## m-hafnium(IV) oxide, Nb atom occupying a Hf lattice site paired with a Sn atom occupying a Hf lattice site, charge -2, spin 1/2, about C1 symmetry, nucleus: Sn with 3 O at 2.15 to 2.25 Å, part of the defect, 3.22 Å from the atom with the most spin
r2SCAN on HSE06 geometries results
spin density integrated over the atom's Voronoi cell: -0.006 electrons

## AgGaP₂Se₆ (monolayer, CuInP₂S₆-type), in a form with no polar shift, on the polar form's lattice
r2SCAN meta-GGA results
remark: not checked against measurements; it has no polar well
energy difference from the polar phase: -0.01 meV per 10-atom cell

## amorphous Ga-Zn-O with Ga:Zn = 1:1, Ga atom (bonded to 4 O at 1.81 to 1.90 Å), defect-free, quenched sample 6
LAK on r2SCAN geometries results
remark: such values missed their lab check; a learned potential made the glass
C_Q(⁷¹Ga): -15.0 MHz

## elemental tantalum (Ta) in Im-3m, suspended 1.54 nm diameter [110]-oriented nanowire, 48 atoms per repeat
RPBE on rescaled r2SCAN geometries results
remark: functionals differ widely on its moments
highest atom-resolved magnetic moment: 0.00 Bohr magnetons

## h-boron nitride, Si atom occupying a B lattice site paired with a Si atom occupying a B lattice site, at the measured lattice, charge +1, spin 1/2, about C1 symmetry, nucleus: N with 2 B at 1.43 to 1.44 Å and 1 Si at 1.70 Å, 1.7 Å from the atom with the most spin
HSE06 hybrid DFT results
isotropic ¹⁴N hfcc: 18.9 MHz
axial part b of the ¹⁴N hyperfine interaction (A∥ = a_iso + 2b): 3.14 MHz
¹⁴N nuclear quadrupole coupling constant: -1.25 MHz
EFG asymmetry parameter η: 0.25
spin density integrated over the atom's Voronoi cell: 0.058 electrons
atomic s spin population ρs (PAW sphere): 0.007 electrons

## SiCl₃I(ads) → SiCl₂I(ads) + Cl(ads) on tetragonal MoSi₂(110) (Mo/Si termination)
r2SCAN+rVV10//rev-vdW-DF2 results
remark: the same calculation in rev-vdW-DF2 missed its lab check; the barrier may be too low, as DFT didn't follow the whole path
intrinsic activation energy of the surface step, from the adsorbed reactant: 0.31 eV
Ea,app (from the gas-phase reactant): -1.82 eV

## amorphous In-Ga-Zn oxide (In:Ga:Zn = 1:4:1), hydroxyl's O at an O vacancy holding two H (charge +2)
r2SCAN ΔSCF results
remark: a learned potential made the glass; some sites aren't minima in HSE06; some sites include a lasting rearrangement of the glass
1-standard-deviation spread of the O 1s XPS chemical shift over 9 sites: 0.35 eV

## wurtzite gallium mononitride in P6₃mc, S atom occupying a N lattice site paired with the Ga vacancy, charge 0, spin 1, about C1 symmetry
DD-PBE0 on HSE06 geometries results
total spin-up minus spin-down population of the Ga atoms: -0.01 electrons
total spin-up minus spin-down population of the N atoms: 1.95 electrons
total spin-up minus spin-down population of the S atoms: 0.06 electrons

## rhenium (Re) in P6₃/mmc, F bound to a monovacancy, F next to 3 Re, including the vacancy's formation, F taken from F2 gas
PBEsol on rescaled r2SCAN geometries results
remark: not checked against measurements
solution energy without ZPE correction: 1.94 eV
solution energy with zero-point vibrational energy (ZPVE) evaluated at the r2SCAN level: 1.97 eV

## (101) surface of α-cristobalite SiO₂ with a single-silanol density of 4.9 nm⁻², O atom (in GeH3O3; bonded to H and O; accepting an H bond from O, donating an H bond to O) of the adsorbed product of the step O-GeH3* + O3 → O-GeH2(OOOH)* (earlier: Ge2H6 binds at O-H and loses GeH3 as GeH4; GeH3 = germyl), coverage 0.61 per nm²
r2SCAN ΔSCF on r2SCAN+rVV10 geometries results
remark: its lab check passed, but had no case like this; the product may have lower forms
binding energy Eb of the oxygen 1s level with respect to the vacuum level of the surface without adsorbates (calibrated to one measured line): 539.48 eV
XPS chemical shift of O 1s from the substrate component: 1.51 eV
initial-state part of BE(O 1s) − BE(substrate O 1s): 1.58 eV
final-state component of the O 1s CLS (referenced to the substrate line): -0.07 eV

## rhodium monosilicide (RhSi) in Pnma, La atom occupying a Rh lattice site, rich limits set by the pure elements or spontaneous vacancies, ignoring other compounds
optB86b-vdW on r2SCAN geometries results
remark: not checked against measurements
La impurity formation energy in the Rh-rich limit, referenced to bulk La: 3.12 eV
La impurity formation energy in the Si-rich limit, referenced to bulk La: 1.56 eV

## adsorbate-free Ir (111) facet, surface Ir atom (bonded to 9 Ir, and to Cl of the adsorbate; 0.1 Å above the adsorbate-free surface's top heavy atom; one of 2 alike) beside intact adsorbed WOCl4, coverage 0.98 per nm²
r2SCAN on r2SCAN+rVV10 geometries results
remark: partly dissociated, with a bond stretched by over 18%; at best metastable, as a reacted form is lower
initial-state Bader charge of Ir (no core hole): 0.09 e
Q_Bader of Ir (final state, incl. core-hole charge): -0.07 e

## amorphous 1:3:6 indium-gallium-zinc oxide, 11 O atoms (those within 4 Å of the defect) at an O vacancy (charge +2; the missing O was bonded to 1 Ga and 3 Zn; nearest metals Zn at 2.3 Å, Zn at 2.5 Å, Zn at 2.6 Å, Ga at 2.8 Å and Zn at 3.2 Å)
r2SCAN meta-GGA results
remark: not checked against measurements; a learned potential made the glass; includes a lasting rearrangement of the glass; without the cell's charged background, about 0.2 eV higher per unit of positive charge
average initial-state O 1s core-level binding energy shift relative to the same atoms in the defect-free structure: 0.21 eV

## atom of hydrogen bound to the silicon-terminated (10-12) face of TaSi₂ already covered with 17.7 tantalum atoms per square nanometer, 1.53 nm² cell
rev-vdW-DF2 results
remark: the layer has a lower arrangement that the search missed
minimum adsorbate–surface H–Ta distance: 1.96 Å

## rutile germanium(IV) oxide in P4₂/mnm, Cr atom occupying a Ge lattice site, net spin 2 μB at charge 0 and 3 μB at charge -1
HSE06 hybrid DFT results
remark: such values missed their lab check
emission FWHM at 0 K for electron capture in charge state 0: 0.64 eV

## cleavage of nitrogen from surface-bound CH₂CH(CH₂)N, with CH₂CHCH₂ and N both staying adsorbed, on NiAl(100) terminated by aluminum
rev-vdW-DF2 results
dTS(C-N), breaking bond: 2.24 Å
TS imaginary mode frequency with a frozen slab (absolute value): 191 cm^-1
total net Bader charge of the adsorbed species in the TS geometry: -2.87 e
E_ZPE(TS) − E_ZPE(IS): -0.06 eV

## silicon dangling bond back-bonded to three O atoms with an F atom added, near the interface of SiO₂ on silicon(110) (model 2), 3.5 Å into the amorphous SiO2 from interface 1
HSE06 hybrid DFT results
remark: one site in one model; the site was built around H, so may be tight; a lower structure may be missing; not checked against measurements
reaction energy ΔE for passivation with a reservoir of F₂ molecules (Fermi level in the middle of the silicon band gap, negative when exothermic): -5.69 eV
defect passivation energy with HF as the reactant and 1/2 H₂ as the byproduct (Fermi energy at the center of the silicon bandgap, negative if exothermic): -2.78 eV

## an O vacancy near the interface of SiO2 on the polar faces of 4H-SiC, 2.6 Å into the amorphous SiO2 from interface 2, the C face, (000-1), of 4H-SiC against SiO2, total charge 0, reaction: Si-Si + H2 → Si-H + H-Si
HSE06 hybrid DFT results
remark: one path at one site in one model; not checked against measurements
EIS relative to neutral site + H₂(g): 0.07 eV
apparent activation energy relative to the separated neutral site and gas-phase H₂: 2.11 eV
final-state energy relative to the isolated neutral site and gas-phase H₂: -1.37 eV

## barium zirconium oxide (BaZrO₃) in Pm-3m, cubic perovskite structure, in tension along [100], other stresses relaxed
HSE06 on r2SCAN geometries results
remark: past the first instability in r2SCAN; on a coarse k-mesh that may miss the band edges
Eg at the highest stress reached with r2SCAN: 4.10 eV

## reaction Mo2N(s) + MoO2Br2(g) → MoBr2(s) + MoO2(s) + MoN(s)
optB88-vdW//rev-vdW-DF2 results
remark: this method missed its lab check, putting depositions too far uphill
electronic energy of reaction: -2.80 eV
ΔG_rxn (200 °C, each gas at 1 bar): -1.54 eV
ΔG_rxn (300 °C, each gas at 1 bar): -1.29 eV
ΔG_rxn (400 °C, each gas at 1 bar): -1.05 eV

## substitutional Pd atom in the topmost atomic layer of the stepped Rh(211) surface
RPBE on rescaled rev-vdW-DF2 geometries results
remark: the same calculation in rev-vdW-DF2 missed its lab check on pure metals
E_sub (Pd replacing Rh, solid Pd and Rh as references): -0.41 eV
E_seg (vs. equivalent site 4.5 Å deep, negative when this site is preferred): -0.72 eV

## pristine (110) face of RuAl, ordered monolayer of the carboxylic acid C7H5F9O2 (R-COOH → RCOO* + ½ H2, R = 1H,1H,2H,2H-perfluorohexyl), 2.66 molecules per nm², 1 per cell
BEEF-vdW on rev-vdW-DF2 geometries results
remark: not checked against measurements; r2SCAN+rVV10's magnetism here may be an artefact
reaction energy per molecule relative to the uncoated surface and gas-phase molecules (negative = favorable): -1.37 eV
work function of the bare surface: 4.91 eV

## amorphous In-Zn-O with In:Zn = 1:3, Zn atom (bonded to 3 O at 1.86 to 1.98 Å), defect-free, quenched sample 7
LAK on r2SCAN geometries results
remark: such values missed their lab check; a learned potential made the glass
⁶⁷Zn quadrupolar coupling constant C_Q: 45.3 MHz

## gas-phase dissociation PH2(hmds)⁺ → PH(hmds)⁺ + H, hmds: bis(trimethylsilyl)amido
ωB97M-V//ωB97X-D3(BJ) results
remark: not checked against measurements
dissociation energy (T = 0 K): 1.99 eV